| compound | theory | remark | result | expt. |
|---|---|---|---|---|
| film of KLaO2 (0001) on SnO2 (100) | r2SCAN+rVV10 with HSE06 band edges | - | valence offset (film less substrate) 2.85 eV; conduction offset (film less substrate) 5.12 eV | - |
| film of RbYS2 (11-20) on Si (100), coincidence cell 2 | r2SCAN+rVV10 with HSE06 band edges | - | valence offset (film less substrate) -2.38 eV; conduction offset (film less substrate) -0.274 eV | - |
| LaScO3–BaSn0.25Hf0.75O3 heterointerface, coherently strained to (001)-oriented LaScO3 | a dielectric-dependent hybrid with spin–orbit coupling | - | hole barrier from the first layer into the second 0.514 eV; theoretical first layer's gap 6.17 eV; theoretical second layer's gap 6.33 eV | - |
| film of MgI2 (0001) on SrZn2As2 (0001) | r2SCAN+rVV10 with HSE06 band edges | - | valence offset (film less substrate) -2.96 eV; conduction offset (film less substrate) 0.0866 eV | - |
| Cd0.4375Mg0.5625S/Zn0.5625Mg0.4375S0.5625Se0.4375 on GaAs(001) | HSE06 with spin–orbit coupling | - | electron barrier from the first layer into the second 0.400 eV; hole barrier from the first layer into the second -0.483 eV; theoretical first layer's gap 3.26 eV; theoretical second layer's gap 3.17 eV | - |
| Fm-3m ThO2(110) on F-43m GaAs(110) | r2SCAN+rVV10 | - | work of separation 1.30 J/m²; shortest distance across 1.95 Å; interface dipole -2.83 eV | - |
| In0.25Al0.125Ga0.625As/Al0.375Ga0.625As0.9375Sb0.0625 on GaAs(001) | HSE06 with spin–orbit coupling | - | electron barrier from the first layer into the second 0.376 eV; hole barrier from the first layer into the second 0.120 eV; theoretical first layer's gap 1.16 eV; theoretical second layer's gap 1.65 eV | - |
| amorphous Ta0.8Ba0.2O2.2/GaN gate stack | dielectric-dependent PBE0 | a learned potential made the glass | theoretical insulator gap 5.70 eV | - |
| Be/BeTe (001) Schottky contact | r2SCAN with HSE06 band edges | this method failed a lab check: a barrier's change between two contacts on one III–V crystal; this method failed a lab check: a barrier's change between two nitrides or other such compounds on Si or Ge | electron barrier 1.49 eV; hole barrier 0.922 eV | - |
| SiO2/HfO2 (amorphous, oxide dipole layer with Ga/B = 75/25) | r²SCAN | a learned potential made the glass | threshold shift 0.081 V; added thickness 2.10 Å; energy per cation from its crystalline oxide 0.306 eV | - |
| Al0.0625Ga0.9375As0.5P0.5/GaAs0.125P0.875 on GaAs(001) | HSE06 with spin–orbit coupling | - | electron barrier from the first layer into the second -0.187 eV; hole barrier from the first layer into the second 0.0515 eV; theoretical first layer's gap 1.75 eV; theoretical second layer's gap 1.61 eV | - |
| Nb on GaAs(001) | r2SCAN with HSE06 band edges | this method failed a lab check: a barrier's change between two contacts on one III–V crystal; this method failed a lab check: a barrier's change between two nitrides or other such compounds on Si or Ge | electron barrier 0.627 eV; hole barrier 0.598 eV | Nb on GaAs: Schottky barrier for electrons = 0.77 eV (film, 1e+16 carriers per cm³, MOCVD-grown GaAs, metal deposited in UHV, I-V) |